Calculated properties

Task: estimate the rev-vdW-DF2 result for the band of the bend of OH bonded to Si (mixed with the Si-O stretch of OH bonded to Si; motion of the slab's own bonds; the 2nd highest in wavenumber of 3 such; one mode per cell) at the reacting site after the step Ge-O-H* + HfCl4 → Ge-O-HfCl3* + HCl (earlier: GeCl4 binds at O-H and loses Cl as HCl, then H2O replaces the grafted group's Cl with OH, releasing HCl (three times)) on α-cristobalite SiO2(101) with 4.9 single silanols per nm² (1.6 nm² cell) (remark: such values missed their lab check in r2SCAN+rVV10; the product may have lower forms).
Answer: harmonic wavenumber 964 cm⁻¹